[r²SCAN] ZrGaSc2BeN5 (P3m1, no. 156): heat of formation = -1.56 eV atom⁻¹
[r²SCAN] GaNbWO6 (P21): heat of formation = -2.38 eV atom⁻¹